Crystal, Symmetry, Case, Theory, Remark, Result
"P at the [1-100](11-23) STGB in hcp Ru (tilt axis [1-100], boundary plane (11-23))", -, "on a Ru site at a distance of 1.2 Å from the grain boundary plane, 1 solute atom per 0.83 nm² of boundary", r²SCAN, this method missed its lab check, segregation energy from a substitutional site in bulk Ru (negative if bound) -1.66 eV
the gas-phase dissociative electron attachment e⁻ + SnF4(NMe3) → SnF3(NMe3)⁻ (as loosely held pieces) + F, -, -, ωB97M-V//ωB97X-D3(BJ), not checked against measurements, thermochemical threshold energy at 0 K 1.57 eV
rock-salt phase of MgO, -, "(111) film clamped to the lattice of VN, space group R-3m, pseudocubic axes a ≤ b ≤ c", LDA, the same calculation in r2SCAN+rVV10 missed its lab check; r2SCAN+rVV10 missed a lab check of how strain shifts anatase's soft mode, soft-mode frequency along a 456 cm-1; soft-mode frequency along b 456 cm-1; soft-mode frequency along c 456 cm-1; soft-mode share of the ionic permittivity along a 0.67; soft-mode share of the ionic permittivity along b 0.67; soft-mode share of the ionic permittivity along c 0.67
GaAs (gallium monoarsenide), F-43m, "(111) coherent twin boundary, ortho-twin, one boundary per 36 Å", HSE06 on r2SCAN geometries, not checked against measurements; a shift away from the gap comes only from the repetition, calculated band gap narrowing 0.001 eV; valence band edge relative to the perfect crystal's 0.009 eV; conduction band edge relative to the perfect crystal's 0.008 eV
monoclinic (P21/c) HfO2 with Eu on 6.25% of the cation sites and compensating vacancies on 1.56% of the O sites, -, "stress-free, one quasi-random Hf30Eu2O63 cell", PBEsol, -, mean static permittivity (at fixed strain) 18.1; lowest principal static permittivity (at fixed strain) 15.3; middle principal static permittivity (at fixed strain) 18.6; highest principal static permittivity (at fixed strain) 20.5
gaseous P(OMe)2, -, name: dimethoxophosphorus, binary-encounter-Bethe (BEB) theory on Hartree-Fock orbitals with an ωB97M-V threshold, not checked against measurements, total electron-impact ionization cross section at 8 eV 0.0783 Å²; total electron-impact ionization cross section at 10 eV 0.373 Å²; total electron-impact ionization cross section at 12 eV 0.682 Å²; total electron-impact ionization cross section at 15 eV 1.52 Å²; total electron-impact ionization cross section at 20 eV 3.57 Å²; total electron-impact ionization cross section at 30 eV 7.17 Å²
fluorinated w-ZnO(10-10) (11.9 F/nm²), -, "top Zn atom (originally bonded to 4 F and 1 O), A = 1.34 nm² per surface cell", r2SCAN+rVV10, "the surface is metastable, as it has a lower form", Bader charge of the Zn atom 1.46 e; length of the Zn atom's shortest bond to the surface 1.92 Å
"loss of one Cl atom from adsorbed SiClI3 to the surface, forming SiI3* and Cl*, on Si-terminated CoSi2(111)", -, -, harmonic transition-state theory on RPBE//rev-vdW-DF2, "the reactant is unbound in this method, so this means little", log10 of the forward rate constant in s⁻¹ (200 °C) 2.7; log10 of the forward rate constant in s⁻¹ (300 °C) 4.6; log10 of the forward rate constant in s⁻¹ (400 °C) 5.9
tetragonal (P42/nmc) ZrO2 with Al on 12.5% of the cation sites and F on 6.25% of the anion sites, -, "stress-free, one quasi-random Zr28Al4O60F4 cell", r2SCAN+rVV10, "not checked against measurements; the tetragonal cell is distorted, and is tetragonal only on average", Hill bulk modulus 192 GPa; Hill shear modulus 62 GPa
Li5Ni3N3 (lithium nickel nitride), P-62m, -, PBEsol + Boltzmann transport, the same calculation in r2SCAN missed its lab check, "electron mean free path at 295 K, as ρλ over the phonon-limited resistivity (along a) 33.8 nm; electron mean free path at 295 K, as ρλ over the phonon-limited resistivity (along c) 36.0 nm; current-weighted electron mean free path at 295 K (along a) 36.2 nm; current-weighted electron mean free path at 295 K (along c) 36.7 nm"
electron-attachment-induced NH2 loss from gas-phase RhF(NH2) giving RhF⁻, -, -, PBE0-D3(BJ)//ωB97X-D3(BJ), not checked against measurements; a ground state's spin is unsure, thermochemical threshold energy at 0 K 1.58 eV
electron-impact ion-pair formation from gas-phase Se(SiH3)2 producing Se(SiH3)⁻ and SiH3⁺, -, -, B2GP-PLYP-D3(BJ)//ωB97X-D3(BJ), not checked against measurements, thermochemical threshold energy at 0 K 8.69 eV
Ga2O3 (amorphous), -, "Ga atom (bonded to 5 O; 3.50 Å from the defect) at an O vacancy holding two H (charge +2; as one H on metal and a hydroxyl; the missing O was bonded to 3 Ga; nearest metals Ga at 1.8 Å, Ga at 1.9 Å, Ga at 2.2 Å, Ga at 2.8 Å and Ga at 2.9 Å)", r²SCAN, "not checked against measurements; a learned potential made the glass; without the cell's charged background, about 0.2 eV higher per unit of positive charge; with the core hole its sign may differ", initial-state Ga 1s binding-energy shift (relative to its element's mean in the defect-free film) -0.03 eV; initial-state Ga 1s binding-energy shift (relative to the same atom without the defect) 0.05 eV
germanium (space group Fd-3m) substitutionally doped with boron to 2.0×10²⁰ atoms/cm³ (0.463 atomic percent), -, "periodic dopants in the neutral charge state, undoped r2SCAN lattice vectors, spin-orbit effects omitted, bottom of the conduction band taken at L", r²SCAN, not checked against measurements, Fermi level below the valence band edge 0.152 eV; Fermi level below the conduction band edge 0.592 eV
wurtzite-structure AlN with 33.3% of its cation sites occupied by Gd, -, "(0001) epitaxial film, biaxial strain of +2%, alloy modelled by one Al32Gd16N48 SQS, spatially uniform P reversal passing through hexagonal BN-like layers", LDA, -, spontaneous polarization (half the charge switched along c) 97.2 μC/cm²
Ir(cyclo[CCHCHCHCH]) adsorbed on Al/Ir-terminated IrAl(110), -, -, RPBE//rev-vdW-DF2, the same calculation in rev-vdW-DF2 missed its lab check, "formation energy (against Ir(s), CH4(g) and H2(g)) 7.44 eV"
clean (10-10) surface of AlN, -, "Si atom (in F3Si; bonded to 3 F, and to N of the surface) of reacted SiF4 (split into F3Si (on Al and N) and F (on Al)), surface coverage 1.08 nm⁻²", r2SCAN+rVV10, other products may be lower, shortest bond length Si-F 1.56 Å; longest bond length Si-F 1.71 Å; bond length Si-N (to the surface) 1.68 Å; height above the adsorbate-free surface's top heavy atom 1.7 Å
reaction CH3C(CH2)CH2* → tmm* + H* on Al-terminated RuAl(100), -, tmm: trimethylenemethane, harmonic transition-state theory on rev-vdW-DF2, this method missed its lab check on barriers, "log10 of the forward rate constant in s⁻¹ (200 °C) 4.1; log10 of the forward rate constant in s⁻¹ (300 °C) 5.6; log10 of the forward rate constant in s⁻¹ (400 °C) 6.6; log10 of the backward rate constant in s⁻¹ (300 °C, per site at unit coverages) 4.6"
3C-carborundum, -, "Sn substitutional on Si (SnSi), μ_i = μ_i(pure element) for every species", r2SCAN with HSE06 band edges, not checked against measurements, formation energy with Fermi level in mid gap 3.04 eV; most stable charge with Fermi level in mid gap 0.00 e
MoOF* dissociation to MoF* + O* at the (110) surface of molybdenum, -, -, harmonic transition-state theory on RPBE//rev-vdW-DF2, -, "log10 of the forward rate constant in s⁻¹ (200 °C) 6.7; log10 of the forward rate constant in s⁻¹ (300 °C) 7.7; log10 of the forward rate constant in s⁻¹ (400 °C) 8.5; log10 of the backward rate constant in s⁻¹ (300 °C, per site at unit coverages) 5.6"
a shorted capacitor of polar (Pca21) HfO2 (001) between RhAl(110) electrodes, -, "8 cation planes thick, CsCl-type RhAl strained to fit the film, abrupt single-domain model, polarization counted from cubic fluorite", r2SCAN+rVV10, this method missed its lab check; includes any change in the interface's bonding, "change in the electron barrier on polarization switching (pointing away from the electrode minus toward it) -0.38 eV; change in the electron barrier on polarization switching (pointing away from the electrode minus toward it, scaled to a thick film) -0.34 eV; effective screening length -0.028 Å"
(2×2)-O_fcc/Ir(111) at θ_O = 0.25, -, "C atom (bonded to 2 H and 2 C; one of 2 alike) of intact adsorbed BuSH, surface coverage 0.98 nm⁻²", PBEsol ΔSCF on r2SCAN+rVV10 geometries, not checked against measurements; the hole is probably overscreened in this small cell, "core-level C 1s binding-energy shift (relative to C bonded to 2 H and 2 C in gaseous BuSH, 1.52 and 1.53 Å from its heavy neighbours, after adding the adsorbate-free surface's work function) -0.62 eV"
amorphous InGaZnO4 quenched at 3 K/ps, -, "O atom (bonded to 1 In and 2 Ga; 3.23 Å from the defect) at interstitial H (charge +1; as a hydroxyl; nearest metals Ga at 2.5 Å, Zn at 2.7 Å, Zn at 2.7 Å, In at 2.8 Å and Zn at 2.8 Å)", r²SCAN, such values missed their lab check; a learned potential made the glass, quadrupole coupling C_Q of ¹⁷O 4.13 MHz; field-gradient asymmetry η 0.51
monoclinic hafnium(IV) oxide, -, "Si-Y pair (SiHf–YHf), charge -1, C1 symmetry, local vibrational mode: the 3rd highest of 3, mainly a stretch of O-Si", HSE06 at r2SCAN's lattice, "its lab check passed, but had no case like this; the structure may be metastable in r2SCAN; may lie within the host's longitudinal optical band", harmonic wavenumber 869 cm-1